formula; case; theory; remark; harm. freq. [cm-1]; Morse-estimated fundamental ν_01 [cm-1]; vibrational wavenumber in the harmonic approximation with hydrogen exchanged for deuterium [cm-1]
α-cristobalite SiO2(101) surface with 4.9 single silanol groups per nm²; band of the O-H stretch of OH bonded to Hf and Ta (one mode per cell) at the reacting site after the step Ta-O-H* + HfCl4 → Ta-O-HfCl3* + HCl (earlier: TaCl5 binds at O-H and loses Cl as HCl, then H2O replaces the grafted group's Cl with OH, releasing HCl (four times)), cell area 1.6 nm²; r2SCAN+rVV10; "such values missed their lab check in r2SCAN+rVV10; the product may have lower forms"; 3810; 3623; 2774